Simulation summary

When Cr on B's site in BN (F-43m) (net spin 3 μB at charge 0 and 4 μB at charge -1) is calculated with HISS (remark: such values missed their lab check), the lattice relaxation energy in charge state 0, starting from the relaxed structure of charge state -1 is 0.62 eV, the Huang–Rhys factor S for relaxation in charge state 0 from the geometry of charge state -1 is 8.2, the effective phonon energy at charge 0, 0/-1 configuration coordinate is 65 meV, the lattice relaxation energy in charge state -1, starting from the relaxed structure of charge state 0 is 0.61 eV, the Huang–Rhys factor S for relaxation in charge state -1 from the geometry of charge state 0 is 8.0 and the effective phonon energy at charge -1, 0/-1 configuration coordinate is 65 meV.
When Ar trapped at a vacancy of Si in Ni3Si (Pm-3m) (Ar next to 12 Ni, including the vacancy's formation, Ar taken from Ar gas, removed Si referred to the pure element) is calculated with r²SCAN (remark: not checked against measurements), the heat of solution without zero-point correction is 8.97 eV and the ZPE-corrected solution energy is 9.00 eV.
We ran r²SCAN on Ru hopping between interstitial positions in O₄SiZr (I4₁/amd, No. 141) (path: the lowest for long-range travel, charge +1) (remark: a change of spin could lower the barrier; a rival form or path lies close; the supercell may bias an open shell's anisotropy; not checked against measurements) and found that its lowest principal component of the activation elastic dipole tensor, transition state minus the orientation average of the ground state (positive if the crystal expands) is -2.2 eV, its intermediate principal value of the saddle-point elastic dipole tensor relative to the orientation-averaged ground state (positive = expansive) is 4.6 eV and its highest principal value of the activation elastic dipole tensor (saddle point minus orientation-averaged ground state, positive for expansion) is 5.5 eV.
We ran r²SCAN on tungsten carbide (WC) (P-6m2, No. 187) (WC-type structure, under a constant hydrostatic pressure of 4 GPa, in tension along [2-1-10], other stresses relaxed, stress and strain counted from the hydrostatic state) and found that its minimum eigenvalue of the acoustic tensor at 20% tensile strain is 48.1 GPa.
We ran HSE06 on r2SCAN geometries on an O atom (bonded to 3 In; to 2 In and 1 Ga without the defect; 1.71 Å from the defect) at an O vacancy (charge +2; the missing O was bonded to 3 In and 1 Zn; nearest metals In at 2.3 Å, In at 2.3 Å, Zn at 2.5 Å, In at 2.5 Å and Ga at 3.4 Å) in a-In–Ga–Zn–O with cation ratio In:Ga:Zn = 3:2:1 (remark: such values missed their lab check; a learned potential made the glass; includes a lasting rearrangement of the glass) and found that its ¹⁷O quadrupole coupling constant (C_Q) is 4.70 MHz.
When the protolytic cleavage of a ligand from TaI₅ by (CH₃)₂NNH₂ yielding Ta(CH₃N(CH₃)NH)I4 and HI in the gas phase is calculated with r2SCAN-D4//ωB97X-D3(BJ) (remark: the same calculation in ωB97M-V missed its lab check on activation energies), the enthalpy of the singlet transition state for step 1 of 2 relative to the separated reactants at 298 K is -8.5 kJ mol⁻¹.
When an O atom (in a molecule with no bond to the surface; bonded to C and Ir; one of 6 alike) of intact adsorbed Ir(acac)3 on hydroxylated α-Al2O3(0001), with 15.3 bridging OH per nm² (coverage 0.73 per nm²) is calculated with r2SCAN+rVV10, the O-C bond distance is 1.28 Å, the O-Ir bond distance is 2.00 Å and the height h above the top non-H atom of the adsorbate-free slab is 6.1 Å.
We ran r2SCAN+rVV10 on the ligand transfer F* + SiF3Cl → Cl* + SiF4, which hands Cl to a top Ga atom (originally bonded to 3 F and 2 O) on fluorinated β-Ga₂O₃ (010) surface with an F coverage of 11.6 nm⁻² (1.37 nm² cell) (remark: the ligand ends on another atom; the surface is metastable, as it has a lower form) and found that its Cl-Ga distance after reaction between the atoms meant to be bonded is 3.59 Å.
When Sn substituting for Au at the Σ7 (321)[-111] symmetric tilt grain boundary in fcc Au (one Sn atom per 0.32 nm² of boundary, pulled along its normal at 0 K with the lateral lattice held, 44-site bicrystal 5.1 Å across at its narrowest with boundaries 12 Å apart) is calculated with r²SCAN (remark: not checked against measurements; usually a few % past an instability), the theoretical strength σth (maximum normal stress in tension) is 8.0 GPa.
We ran r2SCAN on HSE06 geometries on a N–Sc defect pair (Nᵢ–Sc_Al) in aluminum nitride (AlN) (charge +1, spin 1, about Cs symmetry, nucleus: N with 4 Al at 1.84 to 1.91 Å, 2.72 Å from the atom with the most spin, mean of 2 alike) and found that its CQ(¹⁴N) is -0.55 MHz and its Voronoi spin population of the atom is 0.032 electrons.
We ran harmonic transition-state theory on RPBE//rev-vdW-DF2 on the reaction Ti(N(CH3)2)3(Cp)* → Ti(N(CH3)2)2(Cp)* + N(CH3)2* on Si-terminated C54-TiSi2(111) precovered with 7.7 CH3 per nm² (1.82 nm² cell) (remark: the surface itself rearranges; an adsorbed state may be short-lived; the barrier may be too high, as the path starts above the reactants' lowest state; the layer rearranges into a higher form than its reference, and a lower one may exist; may be too fast, as any rise to the separated fragments isn't counted; the reactant is unbound in this method, so this means little) and found that its log10 of the forward rate coefficient in s⁻¹ at 200 °C is -23.8, its log10 of the forward rate coefficient in s⁻¹ at 300 °C is -17.6 and its log10 of the forward rate coefficient in s⁻¹ at 400 °C is -13.2.
We ran HSE06 on B on Si's site next to Hf on Si's site in beta-Si3N4 (P63/m) (charge 0, spin 1/2, about Cs symmetry, nucleus: Si with 4 N at 1.73 to 1.75 Å, 3.31 Å from the atom with the most spin, mean of 2 alike) (remark: the isotropic part lacks core polarization) and found that its Fermi-contact hyperfine coupling a for silicon-29 is 3.63 MHz and its ²⁹Si dipolar hyperfine coupling T (A∥ = a_iso + 2T) is -0.43 MHz.
When a Ga dangling bond (backed by three N) with added H near the interface of SiO2 on the polar faces of Al0.25Ga0.75N (0.6 Å into the Al0.25Ga0.75N from interface 1, the metal face, (0001), of Al0.25Ga0.75N against SiO2) is calculated with HSE06 (remark: one site in one model; a lower structure may be missing; a form with H as a separate proton is probably lower; not checked against measurements), the H binding energy at fixed charge state q = 0 (free-atom reference, positive = bound) is 3.33 eV and the H BE w.r.t. isolated atom (Fermi level at Al₀.₂₅Ga₀.₇₅N VB maximum, positive = bound) is 0.25 eV.
We ran HSE06 on a vacancy–C defect pair (Va_O–C_O) in hafnium oxide (HfO₂) (Pca2₁, No. 29) (charge +3, spin 1/2, on the O site with 3 Hf at a mean 2.10 Å and the O site with 4 Hf at a mean 2.18 Å, about C1 symmetry, nucleus: Hf with 6 O at 2.02 to 2.18 Å, 2.99 Å from the atom with the most spin) (remark: the electron may be partly the host's own) and found that its Voronoi spin population of the atom is 0.031 electrons, its p-orbital spin population in the atom's PAW sphere is 0.001 electrons and its integrated d spin density inside the atomic PAW sphere is 0.014 electrons.
When Re incorporated on the Ga sublattice (Re_Ga) in gallium nitride (GaN) (charge +2, spin 1, about C3v symmetry, nucleus: N with 4 Ga at 1.93 to 1.96 Å, 4.95 Å from the atom with the most spin, mean of 3 alike) is calculated with DD-PBE0 on HSE06 geometries, the ¹⁴N isotropic hyperfine coupling constant is 0.67 MHz, the ¹⁴N dipolar HFCC A_dip (A∥ = A_iso + 2A_dip) is 0.15 MHz, the CQ(¹⁴N) is 0.34 MHz and the Voronoi spin population of the atom is 0.004 electrons.
We ran one-shot HSE06 on r2SCAN+rVV10 orbitals and geometries on an unsupported orthorhombic TiO₂(001) film (α-PbO₂ type, Pbcn, 2 cation layers) (indexed on a 4.5 × 5.5 × 4.9 Å cell, bare) (remark: not checked against measurements; the film left that phase as it relaxed, and what it became depends on the search) and found that its surface excess energy per unit area relative to the parent crystal, averaged over both sides is 0.780 J/m2.